- Ba2La2SbAs (Cmcm): WC (remark: doubtful: it includes the strain energy of another functional's geometry) energy of mixing from BaLaSb and BaLaAs in the I4/mmm structure 15.20 meV/atom